DFT results

| crystal | symmetry | system | functional | remark | result |
|---|---|---|---|---|---|
| diamond cubic Si | Fd-3m | vacancy of Si next to interstitial H, charge 0, Cs symmetry | HSE06 at r2SCAN's lattice | - | H-Si bond distance at the defect in the 64-site cell with one k-point 1.493 Å |
| α-quartz SiO2 | P3221 | vacancy of O next to interstitial H, charge +1, C1 symmetry | RPBE at r2SCAN's lattice | further local modes may be missing | length of the defect's H-Si bond 1.468 Å |